Relaxed structures from a DFT study of these cases:
- C on O's site with added H near the interface of amorphous Al2O3 on β-Ga2O3(-201)
- C on O's site near the interface of amorphous Al2O3 on β-Ga2O3(-201)

They can include metastable forms and reference structures, such as a clean host or a free molecule. Learned potentials proposed many of the starting structures, and made any amorphous part.

A periodic cell (Al48CGa60O161, charge +1, net moment 1 μB), relaxed in r2SCAN:
270
Lattice="10.5862 0 0 0.3246 10.5813 0 0 0 25.3893" pbc="T T T"
Al 0.463 9.932 0.027
Ga 5.974 8.676 0.123
Ga 3.684 6.652 0.207
Ga 9.885 2.252 0.345
Ga 7.834 0.137 0.418
Ga 1.695 4.232 0.438
O 3.383 4.851 0.824
O 5.452 6.937 0.787
O 7.605 9.073 1.044
O 0.99 2.671 1.092
O 0.401 5.512 1.075
O 4.767 9.944 1.106
O 9.596 0.464 1.183
O 3.887 1.905 1.239
O 6.215 4.011 1.159
O 8.392 6.128 1.166
O 6.657 1.423 1.271
O 2.618 7.682 1.281
O 10.491 8.484 1.314
O 1.855 10.424 1.317
O 8.828 3.376 1.422
Ga 6.464 5.878 2.013
Ga 4.347 3.754 2.08
Ga 2.085 1.595 2.228
Ga 1.047 7.173 2.233
Ga 8.697 8.018 2.184
Ga 3.22 9.266 2.157
Ga 5.078 0.782 2.409
Ga 7.277 2.89 2.475
Ga 9.392 4.938 2.473
Ga 10.85 10.104 2.63
O 4.952 5.296 3.13
O 2.777 3.199 3.17
O 7.13 7.348 3.16
O 3.33 0.378 3.302
O 5.514 2.515 3.336
O 9.902 6.704 3.265
O 7.678 4.627 3.362
O 2.078 6.025 3.431
O 4.293 8.182 3.422
O 1.504 8.819 3.396
O 0.636 1.072 3.49
O 9.265 9.439 3.46
O 6.453 10.251 3.523
O 8.325 1.765 3.613
O 10.527 3.933 3.584
Ga 3.795 6.485 3.942
Ga 5.995 8.524 4.008
Ga 7.797 0.095 4.145
Ga 10.015 2.263 4.136
Ga 1.672 4.349 4.066
Ga 9.77 6.858 5.129
Ga 3.223 0.511 5.152
Ga 5.39 2.644 5.185
Ga 7.569 4.761 5.201
Ga 1.414 8.927 5.227
O 0.861 7.265 5.749
O 4.914 0.963 5.753
O 7.078 3.082 5.778
O 9.266 5.194 5.763
O 3.086 9.427 5.759
O 4.236 3.832 5.944
O 1.503 4.476 5.938
O 6.424 5.955 5.948
O 3.679 6.597 5.859
O 8.621 8.037 5.944
O 5.879 8.705 5.9
O 10.82 10.144 5.937
O 7.692 0.257 5.996
O 2.087 1.708 5.96
O 9.88 2.39 5.995
Ga 0.538 1.106 6.938
Ga 4.861 5.379 6.926
Ga 1.914 6.217 6.947
Ga 4.121 8.342 6.931
Ga 9.266 9.56 6.941
Ga 8.128 2.01 6.991
Ga 2.691 3.246 6.971
Ga 10.309 4.125 6.99
Ga 7.065 7.484 6.954
Ga 6.279 10.468 6.978
O 9.378 0.721 7.922
O 0.921 2.887 7.995
O 3.118 5.011 7.98
O 0.364 5.64 8.023
O 5.296 7.12 7.968
O 2.56 7.752 7.963
O 7.481 9.233 7.99
O 4.742 9.881 7.997
O 6.604 1.445 8.076
O 8.737 3.524 8.079
O 1.559 0.043 8.206
O 3.728 2.183 8.214
O 5.895 4.325 8.212
O 8.098 6.426 8.221
O 10.298 8.512 8.209
Ga 3.25 0.494 8.762
Ga 5.4 2.653 8.777
Ga 7.578 4.772 8.79
Ga 9.796 6.845 8.792
Ga 1.417 8.933 8.764
Ga 9.356 0.758 9.745
Ga 0.767 3.057 9.848
Ga 2.973 5.164 9.837
Ga 5.167 7.268 9.823
Ga 7.344 9.395 9.846
O 0.381 1.331 10.382
O 2.47 3.488 10.399
O 4.661 5.606 10.423
O 6.851 7.713 10.413
O 9.07 9.745 10.392
C 8.099 2.039 10.55
O 5.863 0.013 10.631
O 3.14 0.648 10.629
O 1.825 6.353 10.649
O 4 8.448 10.603
O 1.264 9.088 10.628
O 5.291 2.801 10.652
O 10.199 4.247 10.652
O 7.451 4.903 10.669
O 9.66 6.982 10.666
Ga 1.376 0.269 11.636
Ga 4.632 9.974 11.614
Ga 6.358 1.564 11.746
Ga 3.493 2.437 11.653
Ga 5.666 4.57 11.706
Ga 0.276 5.788 11.675
Ga 7.867 6.689 11.699
Ga 2.462 7.875 11.657
Ga 10.099 8.723 11.675
Ga 8.647 3.814 11.776
O 1.969 1.818 12.636
O 10.71 10.288 12.619
O 4.707 1.203 12.734
O 4.107 3.974 12.657
O 6.314 6.097 12.692
O 8.522 8.201 12.668
O 2.879 9.613 12.668
O 7.537 0.478 12.786
O 9.681 2.56 12.764
O 6.908 3.333 12.76
O 1.279 4.689 12.85
O 9.095 5.445 12.789
O 0.682 7.537 12.787
O 5.678 8.93 12.828
O 3.457 6.853 12.944
Ga 9.233 0.887 13.37
Ga 0.797 3.008 13.373
Ga 7.358 9.379 13.414
Ga 2.948 5.163 13.467
Ga 5.149 7.291 13.476
Al 2.779 9.744 14.444
Al 4.641 1.229 14.548
Al 6.868 3.406 14.573
Al 9.124 5.526 14.625
Al 0.556 7.659 14.612
O 4.435 10.165 14.934
O 6.281 1.772 14.981
O 1.278 0.263 15.133
O 8.544 3.893 15.051
O 10.764 5.992 15.116
O 9.07 0.991 15.184
O 0.698 2.916 15.192
O 5.648 4.561 15.22
O 2.157 8.249 15.165
O 7.251 9.524 15.246
O 2.86 5.064 15.27
O 7.993 6.705 15.319
O 5.316 7.398 15.315
O 3.499 2.334 15.36
O 9.972 8.773 15.397
Al 6.416 6.106 15.948
Al 1.827 1.73 16.011
Al 7.282 0.699 16.127
Al 4.044 3.917 16.114
Al 9.626 2.755 16.212
Al 5.543 9.077 16.169
Al 10.486 10.369 16.184
Al 8.45 8.309 16.437
Al 1.351 5.182 16.459
O 5.62 0.156 17.045
O 7.948 2.297 17.026
Al 2.328 8.331 16.981
O 0.095 1.398 17.118
O 10.475 4.187 17.179
O 8.703 10.224 17.24
O 1.488 6.802 17.343
O 6.733 8.096 17.333
O 3.938 9.07 17.259
O 2.642 4.194 17.437
O 6.927 5.26 17.4
O 1.026 9.485 17.45
O 2.588 1.055 17.545
O 5.085 3.52 17.665
O 9.3 7.199 17.704
Al 4.076 0.161 17.922
Al 6.965 3.41 18.095
Al 1.061 0.452 18.296
Al 8.213 5.939 18.373
Al 3.805 4.117 18.733
Al 0.318 7.419 18.701
Al 7.784 0.521 18.844
Al 10.217 4.097 18.918
O 8.463 4.245 18.98
Al 6.615 8.262 19.119
O 6.624 1.906 19.158
O 10.695 5.742 19.555
O 2.097 7.905 19.615
O 4.365 0.442 19.667
O 4.171 5.563 19.663
O 7.476 6.801 19.725
O 4.913 8.337 19.712
O 7.537 9.62 19.715
O 0.466 2.862 19.85
O 9.145 0.681 19.892
O 10.294 8.582 19.926
O 1.166 0.168 19.96
O 3.484 2.932 20.001
Al 3.599 7.174 20.121
Al 5.214 2.061 20.279
Al 1.937 3.059 20.822
Al 4.409 9.71 20.799
Al 10.527 1.267 20.912
Al 1.228 9.099 20.853
Al 9.054 9.593 20.88
O 5.814 3.714 20.962
Al 5.028 5.293 21.34
Al 0.324 5.813 21.307
Al 7.984 6.488 21.401
O 1.661 4.65 21.668
O 9.239 5.23 21.838
O 4.083 6.855 21.805
O 2.91 9.418 21.77
O 8.644 8.024 21.931
O 10.598 10.231 21.927
O 5.398 1.467 21.975
O 1.568 1.815 21.957
O 0.905 7.317 21.999
O 6.404 6.232 22.079
O 5.54 9.31 22.087
O 9.495 2.202 22.239
O 8.142 10.543 22.322
Al 6.158 0.061 22.75
Al 5.607 3.128 22.761
O 4.289 4.398 22.763
Al 5.481 7.634 22.829
Al 8.892 3.729 22.899
Al 9.259 0.64 23.219
Al 2.648 4.75 23.168
O 7.193 3.696 23.489
Al 3.102 9.4 23.56
Al 1.738 1.71 23.68
Al 0.979 7.362 23.733
Al 8.625 8.281 23.68
O 6.917 7.954 23.996
O 3.055 0.521 24.104
O 2.062 3.397 24.152
O 2.191 6.12 24.217
O 9.867 7.032 24.242
O 4.266 8.146 24.193
O 1.525 8.943 24.265
O 0.238 1.02 24.364
O 5.271 2.412 24.409
O 9.754 4.135 24.415
O 9.41 9.72 24.409
O 6.201 10.491 24.507
O 8.26 1.666 24.683
Al 4.489 0.965 25.142
Al 6.822 2.874 25.14
Al 9.585 5.649 25.297

A periodic cell (Al48CGa60O161, charge +2), relaxed in r2SCAN:
270
Lattice="10.5862 0 0 0.3246 10.5813 0 0 0 25.3893" pbc="T T T"
Al 0.463 9.929 0.02
Ga 5.976 8.668 0.122
Ga 3.688 6.648 0.195
Ga 9.892 2.25 0.343
Ga 7.834 0.126 0.411
Ga 1.702 4.229 0.424
O 3.388 4.847 0.83
O 5.453 6.93 0.794
O 0.995 2.676 1.108
O 0.401 5.5 1.089
O 7.604 9.064 1.055
O 4.769 9.934 1.108
O 9.598 0.455 1.192
O 3.903 1.897 1.238
O 6.233 3.999 1.165
O 8.394 6.112 1.178
O 6.667 1.407 1.291
O 2.625 7.673 1.281
O 10.492 8.467 1.312
O 1.854 10.42 1.321
O 8.858 3.352 1.469
Ga 6.468 5.871 2.006
Ga 4.365 3.742 2.063
Ga 3.226 9.257 2.147
Ga 2.093 1.58 2.214
Ga 1.051 7.164 2.217
Ga 8.701 7.995 2.17
Ga 5.084 0.77 2.403
Ga 7.288 2.872 2.477
Ga 9.403 4.921 2.482
Ga 10.857 10.093 2.622
O 4.963 5.281 3.133
O 2.807 3.17 3.165
O 7.138 7.329 3.168
O 3.325 0.371 3.296
O 9.907 6.678 3.274
O 5.538 2.503 3.353
O 7.694 4.599 3.39
O 2.085 6.022 3.423
O 4.289 8.177 3.427
O 1.506 8.809 3.393
O 0.635 1.062 3.512
O 9.283 9.403 3.459
O 6.445 10.233 3.522
O 10.531 3.929 3.64
O 8.313 1.756 3.667
Ga 3.802 6.477 3.924
Ga 1.704 4.333 4.002
Ga 5.995 8.506 3.996
Ga 7.802 0.054 4.098
Ga 10.011 2.248 4.144
Ga 3.196 0.511 5.138
Ga 9.774 6.847 5.125
Ga 5.41 2.616 5.193
Ga 7.573 4.742 5.215
Ga 1.407 8.927 5.219
O 4.891 0.943 5.743
O 0.866 7.257 5.749
O 9.267 5.178 5.809
O 3.075 9.428 5.766
O 7.09 3.078 5.869
O 4.256 3.812 5.938
O 1.584 4.47 5.888
O 3.682 6.596 5.857
O 5.867 8.684 5.898
O 10.813 10.139 5.949
O 7.684 0.176 5.955
O 2.063 1.708 5.978
O 6.426 5.936 5.956
O 8.62 8.002 5.952
O 9.818 2.444 6.051
Ga 10.521 4.157 6.792
Ga 8.082 1.82 6.895
Ga 4.848 5.372 6.91
Ga 4.114 8.335 6.928
Ga 0.531 1.086 6.976
Ga 2.744 3.22 6.974
Ga 1.949 6.248 6.95
Ga 7.06 7.473 6.953
Ga 9.273 9.508 6.958
Ga 6.238 10.412 6.956
O 9.361 0.71 7.907
O 6.561 1.363 8.004
O 0.872 2.905 7.988
O 3.112 5.006 7.973
O 0.373 5.614 7.973
O 5.307 7.101 7.981
O 2.567 7.755 7.979
O 7.48 9.202 7.988
O 4.729 9.847 8.014
O 1.556 0.03 8.218
O 3.734 2.155 8.222
O 5.841 4.291 8.199
O 8.123 6.357 8.19
O 10.299 8.469 8.216
Ga 3.247 0.469 8.784
Ga 5.423 2.585 8.782
Ga 9.814 6.791 8.811
Ga 1.404 8.925 8.785
O 8.291 3.239 8.872
Ga 7.314 4.969 8.976
Ga 9.315 0.851 9.77
Ga 2.997 5.198 9.844
Ga 5.152 7.324 9.84
Ga 7.337 9.436 9.849
Ga 0.828 3.08 9.863
C 8.44 2.627 9.991
O 0.396 1.356 10.366
O 2.538 3.497 10.371
O 4.69 5.634 10.421
O 6.848 7.752 10.415
O 9.051 9.836 10.392
O 5.864 0.067 10.646
O 3.144 0.675 10.642
O 5.414 2.794 10.649
O 10.267 4.316 10.601
O 1.833 6.382 10.637
O 3.976 8.489 10.602
O 1.251 9.111 10.635
O 9.66 7.019 10.663
O 7.381 5.07 10.785
Ga 1.36 0.301 11.649
Ga 4.617 9.994 11.629
Ga 3.477 2.455 11.68
Ga 8.655 3.793 11.706
Ga 0.274 5.826 11.694
Ga 2.441 7.901 11.676
Ga 10.091 8.765 11.659
Ga 5.671 4.624 11.774
Ga 7.846 6.734 11.768
Ga 6.284 1.569 11.862
O 1.951 1.856 12.634
O 4.109 3.995 12.646
O 10.698 10.32 12.614
O 7.548 0.514 12.743
O 6.915 3.3 12.741
O 8.524 8.253 12.667
O 2.864 9.638 12.675
O 4.653 1.22 12.775
O 9.703 2.601 12.756
O 1.3 4.711 12.835
O 9.102 5.455 12.774
O 6.297 6.14 12.783
O 0.676 7.562 12.787
O 5.68 8.964 12.828
O 3.457 6.878 12.941
Ga 9.236 0.94 13.363
Ga 0.789 3.049 13.396
Ga 7.36 9.428 13.425
Ga 2.952 5.191 13.479
Ga 5.125 7.348 13.52
Al 2.759 9.761 14.456
Al 4.625 1.226 14.603
Al 6.878 3.401 14.575
Al 9.123 5.536 14.614
Al 0.546 7.673 14.622
O 4.42 10.157 14.941
O 6.279 1.767 14.963
O 8.545 3.905 15.039
O 1.265 0.29 15.133
O 10.763 6 15.108
O 9.061 1.006 15.177
O 0.701 2.95 15.211
O 5.649 4.552 15.209
O 2.147 8.264 15.172
O 7.243 9.544 15.25
O 2.866 5.08 15.275
O 7.989 6.717 15.31
O 5.303 7.41 15.349
O 3.488 2.345 15.377
O 9.961 8.787 15.4
Al 6.415 6.099 15.93
Al 1.812 1.751 16.029
Al 7.276 0.715 16.135
Al 4.041 3.928 16.122
Al 9.617 2.778 16.217
Al 5.534 9.087 16.196
Al 10.476 10.386 16.183
Al 8.444 8.319 16.444
Al 1.342 5.189 16.465
O 5.595 0.184 17.033
O 7.93 2.325 17.004
Al 2.319 8.343 16.994
O 0.083 1.415 17.12
O 10.459 4.206 17.186
O 8.693 10.247 17.246
O 1.476 6.811 17.343
O 6.737 8.128 17.345
O 3.928 9.083 17.276
O 2.632 4.201 17.439
O 6.923 5.271 17.391
O 1.016 9.502 17.447
O 2.573 1.069 17.556
O 5.079 3.532 17.667
O 9.293 7.206 17.704
Al 4.06 0.175 17.933
Al 6.957 3.42 18.094
Al 1.045 0.463 18.302
Al 8.207 5.945 18.37
Al 3.797 4.123 18.736
Al 0.309 7.418 18.703
Al 7.78 0.52 18.86
Al 10.204 4.1 18.925
O 8.45 4.251 18.983
Al 6.614 8.265 19.13
O 6.622 1.908 19.153
O 10.685 5.744 19.559
O 2.094 7.908 19.614
O 4.364 0.446 19.674
O 4.167 5.565 19.668
O 7.474 6.801 19.727
O 4.913 8.338 19.723
O 7.533 9.623 19.731
O 9.143 0.681 19.902
O 0.459 2.862 19.851
O 10.292 8.583 19.93
O 1.162 0.17 19.963
O 3.483 2.934 20.001
Al 3.595 7.176 20.126
Al 5.214 2.062 20.279
Al 1.934 3.056 20.817
Al 4.407 9.712 20.803
Al 10.526 1.267 20.916
Al 1.228 9.101 20.85
Al 9.055 9.588 20.885
O 5.812 3.714 20.963
Al 5.026 5.293 21.339
Al 0.323 5.811 21.309
Al 7.983 6.481 21.4
O 1.659 4.646 21.668
O 9.241 5.226 21.849
O 4.079 6.853 21.812
O 2.907 9.416 21.771
O 8.645 8.017 21.932
O 10.6 10.229 21.934
O 5.403 1.467 21.977
O 1.568 1.813 21.955
O 0.907 7.312 22.003
O 6.404 6.229 22.081
O 5.53 9.311 22.101
O 9.497 2.199 22.25
O 8.144 10.535 22.332
Al 6.159 0.059 22.751
Al 5.608 3.129 22.757
O 4.291 4.398 22.768
Al 5.481 7.629 22.828
Al 8.894 3.726 22.902
Al 9.262 0.635 23.217
Al 2.648 4.745 23.162
O 7.195 3.693 23.491
Al 3.104 9.391 23.557
Al 1.741 1.702 23.674
Al 0.979 7.356 23.734
Al 8.625 8.277 23.678
O 6.918 7.949 24.001
O 3.056 0.513 24.105
O 2.064 3.389 24.15
O 2.184 6.106 24.228
O 4.266 8.136 24.201
O 9.867 7.027 24.251
O 1.527 8.936 24.271
O 0.241 1.017 24.372
O 5.272 2.409 24.411
O 9.747 4.119 24.436
O 9.409 9.717 24.417
O 6.212 10.49 24.515
O 8.262 1.668 24.698
Al 4.492 0.96 25.133
Al 6.824 2.868 25.128
Al 9.588 5.644 25.301

A periodic cell (Al48CGa60O161, charge +1, net moment 1 μB), relaxed in r2SCAN:
270
Lattice="10.5862 0 0 0.3246 10.5813 0 0 0 25.3893" pbc="T T T"
Al 0.468 9.945 0.028
Ga 5.977 8.685 0.121
Ga 3.686 6.662 0.203
Ga 9.892 2.266 0.344
Ga 7.842 0.143 0.426
Ga 1.702 4.242 0.437
O 3.39 4.86 0.828
O 5.455 6.944 0.788
O 1 2.68 1.095
O 0.407 5.521 1.078
O 7.605 9.082 1.058
O 4.777 9.95 1.121
O 9.604 0.474 1.191
O 6.225 4.012 1.171
O 8.393 6.115 1.172
O 6.666 1.422 1.295
O 3.902 1.913 1.252
O 2.618 7.691 1.279
O 10.491 8.499 1.322
O 1.865 10.435 1.317
O 8.84 3.373 1.445
Ga 6.471 5.875 1.998
Ga 4.353 3.762 2.086
Ga 2.098 1.604 2.228
Ga 1.051 7.18 2.232
Ga 8.71 8.028 2.182
Ga 3.221 9.274 2.155
Ga 5.094 0.787 2.421
Ga 7.291 2.888 2.49
Ga 9.393 4.944 2.49
Ga 10.854 10.115 2.634
O 4.963 5.304 3.129
O 7.15 7.336 3.146
O 2.791 3.207 3.175
O 3.349 0.388 3.313
O 9.906 6.722 3.26
O 5.535 2.516 3.366
O 7.691 4.604 3.399
O 2.087 6.035 3.43
O 4.297 8.184 3.409
O 1.509 8.831 3.396
O 0.656 1.077 3.491
O 9.267 9.458 3.482
O 10.546 3.94 3.583
O 6.466 10.26 3.562
O 8.334 1.778 3.658
Ga 3.801 6.49 3.938
Ga 6.009 8.512 3.95
Ga 10.041 2.269 4.135
Ga 1.686 4.359 4.064
Ga 7.811 0.113 4.193
Ga 9.771 6.904 5.125
Ga 3.231 0.52 5.159
Ga 5.415 2.648 5.212
Ga 7.603 4.736 5.241
Ga 1.411 8.95 5.229
O 9.299 5.23 5.737
O 0.871 7.283 5.742
O 3.099 9.426 5.747
O 4.935 0.964 5.786
O 7.084 3.067 5.891
O 4.257 3.843 5.946
O 1.53 4.494 5.936
O 6.447 5.949 5.942
O 3.684 6.604 5.859
O 5.886 8.643 5.85
O 10.819 10.169 5.94
O 2.116 1.723 5.966
O 9.929 2.405 5.988
O 8.623 8.084 5.954
O 7.636 0.329 6.073
Ga 6.243 10.269 6.801
Ga 4.874 5.4 6.925
Ga 4.088 8.322 6.944
Ga 0.571 1.119 6.965
Ga 8.259 2.071 7.047
Ga 2.716 3.257 6.986
Ga 10.37 4.175 6.967
Ga 1.925 6.236 6.952
Ga 7.094 7.448 6.965
Ga 9.283 9.59 6.995
O 9.409 0.736 7.934
O 4.763 9.882 7.945
O 0.966 2.894 7.992
O 8.839 3.638 8.004
O 3.135 5.01 7.99
O 0.404 5.671 8.026
O 5.301 7.139 7.964
O 2.555 7.763 7.972
O 7.467 9.274 7.986
O 1.616 0.049 8.195
O 3.829 2.165 8.177
O 5.924 4.408 8.212
O 8.131 6.442 8.222
O 10.324 8.519 8.202
Ga 3.309 0.494 8.782
O 6.968 1.892 8.768
Ga 7.637 4.773 8.807
Ga 9.826 6.859 8.81
Ga 1.427 8.965 8.786
Ga 5.328 2.85 8.919
Ga 9.252 0.82 9.816
Ga 0.737 3.043 9.85
Ga 5.144 7.253 9.838
Ga 2.939 5.159 9.859
Ga 7.329 9.369 9.868
C 7.645 1.858 10.031
O 0.323 1.327 10.38
O 2.438 3.478 10.402
O 4.633 5.593 10.439
O 6.841 7.675 10.398
O 9.065 9.71 10.374
O 3.098 0.643 10.625
O 10.162 4.236 10.64
O 3.961 8.43 10.597
O 1.248 9.088 10.635
O 6.078 10.51 10.571
O 5.136 2.872 10.732
O 7.447 4.891 10.667
O 1.791 6.349 10.653
O 9.649 6.973 10.67
Ga 1.336 0.267 11.625
Ga 6.4 1.518 11.59
Ga 4.59 9.965 11.634
Ga 3.462 2.438 11.702
Ga 0.244 5.777 11.681
Ga 7.842 6.67 11.707
Ga 2.432 7.869 11.666
Ga 10.065 8.72 11.681
Ga 8.622 3.809 11.769
Ga 5.619 4.552 11.761
O 1.93 1.806 12.641
O 10.678 10.285 12.621
O 4.706 1.182 12.704
O 9.643 2.542 12.723
O 6.925 3.326 12.727
O 4.064 3.974 12.733
O 6.287 6.083 12.703
O 8.49 8.184 12.67
O 2.853 9.61 12.671
O 7.487 0.446 12.767
O 9.081 5.442 12.792
O 0.661 7.536 12.79
O 5.647 8.903 12.829
O 1.241 4.676 12.854
O 3.424 6.847 12.953
Ga 9.17 0.879 13.345
Ga 0.743 2.992 13.366
Ga 7.324 9.368 13.414
Ga 2.896 5.169 13.494
Ga 5.118 7.276 13.489
Al 2.77 9.741 14.445
Al 4.642 1.224 14.514
Al 6.866 3.392 14.543
Al 9.118 5.52 14.628
Al 0.543 7.658 14.613
O 4.428 10.164 14.932
O 6.275 1.767 14.976
O 8.536 3.883 15.048
O 1.268 0.254 15.139
O 10.756 5.991 15.123
O 9.052 0.986 15.171
O 0.68 2.904 15.187
O 5.648 4.544 15.212
O 2.147 8.244 15.166
O 3.494 2.324 15.348
O 2.844 5.069 15.294
O 7.984 6.695 15.324
O 5.303 7.385 15.326
O 7.236 9.51 15.251
O 9.96 8.769 15.398
Al 6.407 6.087 15.939
Al 1.823 1.727 16
Al 7.273 0.693 16.119
Al 4.038 3.905 16.108
Al 9.617 2.747 16.208
Al 5.536 9.073 16.172
Al 10.476 10.368 16.172
Al 8.436 8.309 16.435
Al 1.343 5.181 16.472
O 7.944 2.286 17.035
Al 2.321 8.329 16.978
O 5.616 0.153 17.051
O 0.081 1.391 17.116
O 10.465 4.184 17.18
O 8.695 10.221 17.236
O 6.727 8.096 17.34
O 3.929 9.07 17.262
O 2.627 4.181 17.447
O 6.914 5.255 17.402
O 1.483 6.802 17.353
O 2.578 1.055 17.542
O 1.015 9.476 17.452
O 5.075 3.517 17.663
O 9.29 7.2 17.706
Al 4.069 0.165 17.919
Al 6.957 3.409 18.09
Al 1.052 0.446 18.288
Al 8.199 5.943 18.371
Al 3.799 4.117 18.732
Al 0.307 7.425 18.696
Al 7.778 0.529 18.833
Al 10.206 4.101 18.918
O 8.453 4.25 18.983
Al 6.611 8.268 19.119
O 6.616 1.912 19.163
O 10.688 5.746 19.556
O 2.093 7.91 19.626
O 4.357 0.447 19.669
O 4.168 5.563 19.667
O 7.469 6.804 19.728
O 4.91 8.34 19.719
O 7.531 9.628 19.718
O 9.132 0.686 19.896
O 0.455 2.869 19.857
O 10.289 8.586 19.929
O 1.156 0.175 19.956
O 3.483 2.937 20.008
Al 3.596 7.176 20.122
Al 5.208 2.064 20.283
Al 1.932 3.063 20.82
Al 1.224 9.107 20.85
Al 4.403 9.715 20.798
Al 10.519 1.273 20.906
Al 9.047 9.6 20.874
O 5.813 3.718 20.972
Al 5.027 5.297 21.341
Al 0.322 5.818 21.305
Al 7.982 6.492 21.4
O 1.659 4.655 21.669
O 9.238 5.236 21.847
O 4.08 6.859 21.809
O 2.905 9.428 21.773
O 8.641 8.028 21.931
O 10.594 10.238 21.928
O 5.394 1.473 21.983
O 1.566 1.82 21.958
O 0.9 7.32 22.005
O 6.403 6.237 22.084
O 5.531 9.317 22.094
O 9.491 2.207 22.245
O 8.139 10.543 22.332
Al 6.154 0.066 22.753
Al 5.607 3.135 22.764
O 4.291 4.407 22.773
Al 5.479 7.639 22.828
Al 8.892 3.735 22.901
Al 9.259 0.643 23.218
Al 2.648 4.758 23.166
O 7.194 3.703 23.497
Al 3.102 9.408 23.56
Al 1.739 1.718 23.679
Al 0.978 7.368 23.737
Al 8.626 8.291 23.677
O 6.918 7.963 23.999
O 3.055 0.528 24.112
O 2.064 3.405 24.153
O 2.19 6.125 24.223
O 4.266 8.154 24.198
O 9.865 7.039 24.252
O 1.525 8.949 24.27
O 0.239 1.029 24.368
O 5.275 2.419 24.419
O 9.752 4.131 24.427
O 9.411 9.728 24.418
O 6.199 10.498 24.514
O 8.259 1.674 24.697
Al 4.491 0.974 25.147
Al 6.827 2.881 25.142
Al 9.589 5.651 25.302
